{"compound": "bare β-Si3N4(0001)", "system": "O atom (in C12H9Co2O6; bonded to C; one of 3 alike) of reacted dicobalt hexacarbonyl tert-butylacetylene (split into C12H9Co2O6 (on N and Si) and H (on N)), coverage 0.67 per nm²", "method": "PBEsol ΔSCF on r2SCAN+rVV10 geometries", "remark": "not checked against measurements; the surface is metastable, as it has a lower form; other products may be lower; less sure, as electrons probably drifted into a level that the hole pulls down", "core-level O 1s binding-energy shift (relative to O bonded to C in gaseous CCTBA) [eV]": -1.09}
{"compound": "V_Pd at the Si-terminated (100) surface of MnP-type PdSi", "system": "ideal bulk-truncated surface", "method": "r2SCAN", "remark": "not checked against measurements; its lowest form is Si vacancy plus Si on Pd's site; another, rearranged cut of this plane is lower; this ideal face wouldn't be stable in equilibrium", "Vineyard prefactor for hopping across [010] [THz]": 31, "magnitude of the imaginary frequency at the saddle point, across [010] [THz]": 1.3}
{"compound": "Ge atom on the Ga site of a Ga dangling bond backed by three N, near the interface of SiO2 on the polar faces of Al0.25Ga0.75N", "system": "depth 0.5 Å in Al0.25Ga0.75N from interface 1 between metal-polar (0001) Al0.25Ga0.75N and SiO2", "method": "HISS", "remark": "one site in one model; a metastable level in HSE06; includes a wider rearrangement of the stack; the carrier is trapped on other atoms nearby; the same calculation in HSE06 missed its lab check", "E(0/-1) − EV, with EV of Al0.25Ga0.75N [eV]": 4.40}
{"compound": "amorphous Ga-Zn oxide (Ga:Zn = 1:5)", "system": "Zn atom (bonded to 4 O at 1.87 to 2.34 Å), defect-free, quenched sample 3", "method": "r2SCAN", "remark": "such values missed their lab check; a learned potential made the glass", "C_Q(⁶⁷Zn) [MHz]": 37.7, "EFG tensor asymmetry": 0.78}
{"compound": "dissociation of adsorbed SiH2I2 into SiH2I* and I* on Si-terminated MoSi2(112) (tetragonal phase) bearing 1.8 C6H6 per nm²", "system": "lateral cell area: 1.65 nm²", "method": "RPBE//rev-vdW-DF2", "remark": "the clean surface's cell may differ in width", "change in apparent activation energy relative to the clean surface, both measured from the gas phase [eV]": 0.29}
{"compound": "hexagonal zirconium(11-20)", "space_group": "P63/mmc", "system": "slab t = 16.2 Å, (1×1) relaxed, layer spacing at cut d = 1.62 Å, Zr site 1.50 Å below top atom", "method": "r2SCAN", "remark": "r2SCAN probably overstates the clean faces' magnetism", "z − z_bulk (z along the outward surface normal) [angstrom]": -0.04, "in-plane displacement from the bulk position [angstrom]": 0.04, "nearest-neighbor Zr-Zr distance [angstrom]": 3.031}
{"compound": "polar o-ZrO2 with 6.25% of the cations replaced by La and 1.56% of the O sites left vacant as compensation", "system": "uniform switching through the tetragonal structure, (001) film, ε_biax = +2%, one quasirandom Zr30La2O63 cell", "method": "r2SCAN+rVV10", "remark": "not checked against measurements", "energy barrier for polarization reversal [meV per formula unit]": 36.4, "ΔE between final and initial polarization states, E_final − E_initial, with dopants kept on their original sites [meV per formula unit]": 33.7, "spontaneous polarisation along c, taken as half the switched charge [μC cm⁻²]": 35.3}
{"compound": "(CH3)2NNH2* → CH3N(CH2)NH2* + H* on ethylbenzene-precovered Ru(0001) (1.3 molecules/nm²)", "system": "1.59 nm² cell, PhEt: ethylbenzene", "method": "rev-vdW-DF2", "remark": "this method missed its lab check on clean surfaces' barriers; any barrier to entering the layer is left out", "apparent activation energy relative to the gas-phase reactant [eV]": -0.70}
{"compound": "orthorhombic zirconium disilicide", "space_group": "Cmcm", "system": "oxygen trapped by the silicon vacancy, most stable of the nonequivalent Si vacancy sites", "method": "PBEsol on rescaled r2SCAN geometries", "remark": "not checked against measurements", "log10 of the vacancy concentration per host atom required to trap 50% of the O at 100 °C": -17.8, "log10 of the vacancy concentration per host atom required to trap 50% of the O at 400 °C": -10.1, "log10 of the vacancy concentration per host atom required to trap 50% of the O at 800 °C": -6.6}
{"compound": "dissociative ionization of gas-phase Ta(SiH3)F4 by electron impact to give Ta(SiH3)F3⁺ + F + 2e⁻", "method": "CCSD(T)//ωB97X-D3(BJ)", "remark": "not checked against measurements", "thermodynamic threshold (T = 0 K) [eV]": 13.25}
{"compound": "bare amorphous Al2O3", "system": "etch step CF4(g) → CF3 (on 1 Al and 1 O) + F (on 1 Al) (CF4 breaking its C-F bond), 1.11 nm² cell", "method": "rev-vdW-DF2//r2SCAN+rVV10", "remark": "not checked against measurements; one patch of a glass that a learned potential made", "adsorption energy ΔE_ads of the unreacted species (more negative = more strongly bound) [eV]": -0.22, "energy of the product state with respect to the non-interacting reactants [eV]": -2.29}
{"compound": "an N dangling bond (backed by three Ga) with added F near the interface of HfO2 on GaN(0001)", "system": "1.2 Å into the GaN from interface 2, the N face, (000-1), of GaN against HfO2", "method": "HSE06", "remark": "one site in one model; a lower structure may be missing; the passivant also bonds to other atoms; the passivant doesn't stay bonded at the defect; the defect moves or rebonds away from this site; this method missed its lab check", "E(0/-1) − EV, with EV of GaN [eV]": 0.35}
{"compound": "Cu", "space_group": "Fm-3m", "system": "Zr-Cl pair (Zr on Cu's site and Cl on Cu's site), 108-site supercell, 4.00 Å apart, on lattice sites 3.57 Å apart, sharing no host neighbours", "method": "r2SCAN", "remark": "this method missed its lab check on indium's pairs in Cu and Ag", "binding energy (positive for attraction) [eV]": -0.183}
{"compound": "bare Ir(111)", "system": "band of the Si-Cl stretch of Cl bonded to Ir and Si (mixed with the bend of IrH bonded to 9 Ir and Si; symmetric Ir-Si stretch of SiH bonded to Cl and two Ir; the lower in wavenumber of 2 such; one mode per cell) at the reacting site before the step SiH2Cl* → SiH2* + Cl* (earlier: SiH2Cl2 dissociates at its bond to Cl), 1.0 nm² cell", "method": "r2SCAN+rVV10", "remark": "not checked against measurements; one H had left the Si atom beforehand, which the equation doesn't show", "infrared intensity per cell for polarization perpendicular to the surface [km/mol]": 0.1}
{"compound": "gas-phase protonolysis TS for MoF5 + N2H4 → Mo(NH2NH)F4 + HF", "system": "along the doublet reaction coordinate", "method": "ωB97X-D3(BJ)", "forming H–F bond length [angstrom]": 1.13, "H–F Mayer bond order (forming bond)": 0.54}
{"compound": "oxidation of the Si-C bond in Si(OSiH3)2(OH)-CH3 (a low-k organosilicate cluster model) by peroxyacetic acid in aqueous solution", "system": "multistep oxidation in 1 M etchant with 3 extra explicit solvent waters", "method": "ωB97M-V/C-PCM//B3LYP-D4", "remark": "this method missed its lab check; probably too high, as this functional overestimates saddles with a long O-O bond", "ΔG‡ at 25 °C (maximum rise in G from the reactants or any prior minimum) [kJ mol⁻¹]": 168.1, "log10 of the Eyring rate constant per bond (s⁻¹) at 25 °C and 1 M etchant": -16.7}
{"compound": "monoclinic IGZO", "space_group": "P2/m", "system": "defect pair of a Ga antisite on the Zn site and interstitial O (Ga_Zn–O_i), ordered cations, spin moment of 1 μB in the 0 charge state and 0 μB in the -1 charge state", "method": "DD-r2SCAN + one-dimensional multiphonon theory with HSE06 coupling", "remark": "one charge is never the lowest (negative U); depends on where the coupling is taken; such values missed their lab check badly, and real capture can be far faster", "direct non-radiative multiphonon capture cross-section for electrons at 300 K, defect initially in charge state 0 [cm²]": 9.8e-17}
{"compound": "wurtzite GaN", "space_group": "P63mc", "system": "Al on Ga's site next to interstitial F, charge 0, spin 1/2, about Cs symmetry, nucleus: Ga with 4 N at 1.94 to 1.95 Å, 1.94 Å from the atom with the most spin, mean of 2 alike", "method": "PBEsol on HSE06 geometries", "remark": "this charge is never the stable one", "⁶⁹Ga quadrupole coupling constant [MHz]": 16.9, "spin density integrated over the atom's Voronoi cell [electrons]": -0.004}
{"compound": "O/GaAs(110) with 2.2 O atoms nm⁻² adsorbed on the originally clean surface", "system": "A = 1.35 nm² per surface cell", "method": "r2SCAN+rVV10", "remark": "a rebuilt layer, which a real surface needn't reach", "N_broken (back bonds, per cell)": 3}
{"compound": "m-HfO2(001) on a-SiO2", "system": "Si atom (bonded to 3 O at 1.60 to 1.63 Å and 1 N at 1.80 Å; bonded to the added N; 1.3 Å into the amorphous SiO2 from the interface) at an O vacancy with added N (charge +2; spin moment 1 μB; 0.3 Å into the amorphous SiO2 from the interface) in a stack", "method": "HSE06 ΔSCF", "remark": "atoms' shifts narrowly missed their lab check; one small model of the interface; the mean of any spin-split line; includes a wider rearrangement of the stack; atoms move off their sites; the frozen core made Si's shifts 12% too large in test molecules", "Si 2p core-electron binding energy shift (ΔCEBE), zeroed at the interior average of the amorphous SiO2 film without the defect [eV]": 0.25}
{"compound": "gas-phase protolysis Pt(acac)2 + (CH3)2NNH2 → Pt(CH3N(CH3)NH)(acac) + Hacac", "system": "Hacac: acetylacetone (enol), acac: acetylacetonate", "method": "ωB97M-V//ωB97X-D3(BJ)", "Eckart tunnelling factor κ at 100 °C for the highest TS": 1, "Eckart tunnelling factor κ at 200 °C for the highest TS": 1, "Eckart tunnelling factor κ at 300 °C for the highest TS": 1, "Eckart tunnelling factor κ at 400 °C for the highest TS": 1}
{"compound": "Mo(CH2CHCHCH2)3* → Mo(CH2CHCHCH2)2(CH2CHCCH2)* + H* on Mo(110) precovered with 11.4 H/nm²", "system": "lateral cell area: 1.75 nm²", "method": "rev-vdW-DF2", "remark": "this method missed its lab check on clean surfaces' barriers", "forward activation barrier from the adsorbed reactant [eV]": 0.57, "apparent activation energy relative to the gas-phase reactant [eV]": -2.62}
{"compound": "P6_3mc ZnO with a substitutional Mo_Zn concentration of 5.9×10²⁰ cm⁻³ (1.39% of Zn sites)", "system": "neutral dopants in a periodic supercell, lattice constants fixed at the undoped r2SCAN values, 3m site symmetry, without SOC", "method": "TASK on r2SCAN geometries", "remark": "not checked against measurements", "relative band velocity at EF (doped/undoped, with the dopant-array band-folding correction)": 0.96, "unfolded spectral weight at the Fermi level [%]": 93, "Mo-projected weight of the band at EF [%]": 2.6, "projection of the pristine host band onto the atom the dopant replaces, at the Fermi surface [%]": 0.6}
{"compound": "reaction 1/2 [RhCl(CO)2]2(g) + 1/2 HCOOH(g) → Rh(s) + 1/2 CO2(g) + 2 CO(g) + HCl(g)", "method": "RPBE//rev-vdW-DF2", "remark": "this method missed its lab check, putting depositions too far uphill", "Gibbs free energy of reaction at 200 °C and 1 bar partial pressure of each gas [eV]": -0.18}